Simulation summary

tetragonal ordered Sn0.5Ge0.5S2 in I-4, no. 82 by WC (remark: doubtful: it includes the strain energy of another functional's geometry) → energy of mixing ΔE_mix (reference states: GeS2 and SnS2, both in space group I-42d) -4.061 meV per atom